Calculated properties

SrRu2S5 (space group P-1) by DFT-r2SCAN → formation energy -0.92 eV per atom